Rh(hfac) adsorbed on Rh(100), hfac: hexafluoroacetylacetonate by r²SCAN+rVV10//rev-vdW-DF2 (remark: the same calculation in rev-vdW-DF2 missed its lab check; a bond is so stretched that an adsorbate may be little more than its pieces) -> ΔE<sub>f</sub> (vs. Rh(s), H<sub>2</sub>O(g), CH<sub>4</sub>(g), HF(g), H<sub>2</sub>(g)) 8.95 eV
Si dangling bond with three O back-bonds plus an added H atom near the interface between SiO<sub>2</sub> and Si(110), model 2, z = 3.5 Å into amorphous SiO<sub>2</sub>, with z = 0 at interface 1 by r2SCAN meta-GGA (remark: one site in one model; a lower structure may be missing; the same calculation in HSE06 missed its lab check) -> energy of the passivation reaction with respect to free H<sub>2</sub> molecules, for a Fermi level at the center of the Si bandgap (negative values exothermic) -1.77 eV
an O vacancy in amorphous In-Si oxide (In:Si = 5:1), mean over 5 sites with 3 In around the O site, Fermi level at the conduction band minimum, against ½O2 by HSE06 hybrid DFT (remark: a learned potential made the glass; not checked against measurements) -> formation energy of the defect in the +2 charge state 2.65 eV
water attack on the Ge-H bond of the GeH<sub>2</sub>(SiH<sub>3</sub>)-H cluster (model for SiGe), aided by NH<sub>3</sub>, in aqueous solution, reactants plus 3 explicit H2O, etchant conc. 1 M, direct non-adduct route by ωB97M-V/C-PCM//B3LYP-D4 (remark: this method missed its lab check) -> G(reactant complex) − G(separated reactants) at 25 °C 39.9 kJ mol⁻¹, transition-state Gibbs energy with respect to the separated reactants at 25 °C (Ge-O bond forming, Ge-H bond breaking, 2 hydrogen transfers) 156.2 kJ mol⁻¹, Gibbs energy ΔG of the post-reactive complex relative to the reactants at infinite separation (25 °C) 31.5 kJ mol⁻¹
HfZrO4 (Pc), Ga on Hf's site next to La on Hf's site, polar orthorhombic phase, Hf and Zr in alternate (001) planes, charge -1, spin 1/2, about C1 symmetry, nucleus: Zr with 7 O at 2.05 to 2.32 Å, 2.15 Å from the atom with the most spin by r²SCAN on HSE06 geometries (remark: this charge is never the stable one; the isotropic part lacks core polarization; in a test radical the isotropic part was over 25% off the all-electron value) -> ⁹¹Zr dipolar hyperfine term T (A∥ = a<sub>iso</sub> + 2T) -4.03 MHz
B-doped In<sub>2</sub>O<sub>3</sub> (Ia-3, 9.5×10²⁰ cm⁻³, 3.12% of In sites substituted), periodic supercell, dopant charge state q = 0, site next to 6 O, undoped r2SCAN cell parameters, site point group 1, SOC not included by r2SCAN meta-GGA (remark: not checked against measurements; another form is close in energy, and other methods may prefer it) -> M<sub>rms</sub>·V<sub>cell</sub> for dopant scattering of electrons (q = 0.62 Å⁻¹, states 1.21 eV from E<sub>c</sub>) 71 eV Å³
clean adatom-bearing Si(111)-2×2, band of the symmetric As-H stretch of AsH2 bonded to Si (one mode per cell) at the reacting site after the step AsH3(g) → AsH2* + H* (at an adatom and the nearest rest atom (bare Si and bare Si)), computational cell 1.5 nm² in area by DFT (PBEsol) (remark: the product may have lower forms) -> harm. freq. 2099 cm^-1
rutile GeO<sub>2</sub> (P42/mnm) with a 4.17% Mo fraction on the Ge sublattice (1.5×10²¹ cm⁻³), periodic dopants in the neutral charge state, lattice vectors of the r2SCAN-relaxed undoped host, spin-orbit effects omitted by LAK on r²SCAN geometries (remark: not checked against measurements; one dopant per cell can't show mixed charge states) -> number of itinerant carriers in the host bands per dopant 0.00